First-principles data

HSE06 gives a neutral Sn-on-Te antisite defect in rhombohedral AgSe$_3$Sn$_2$Te (space group R-3m, no. 166) (28-atom supercell) a DOS near E$_F$ (about ±0.4 eV) of 0.234 states/eV per atom. HSE06 predicts that orthorhombic Ga$_5$P$_3$Sb$_2$ (space group Imm2, no. 44) has a ΔH$_f$ of -0.36 eV atom⁻¹. r²SCAN+rVV10 gives trigonal AgIr$_2$Mg$_6$ (space group P-3m1, no. 164) (remark: doubtful: it includes the strain energy of another functional's geometry) a ΔH$_f$ of -0.28 eV atom⁻¹. r2SCAN predicts that LiCu2AgZrSe4 (space group P-42m) (remark: doubtful: the cell and its end members may not have kept one structure) has a mixing energy relative to LiAg$_3$ZrSe$_4$ and LiCu$_3$ZrSe$_4$ in the P-43m structure of -13.03 meV/atom.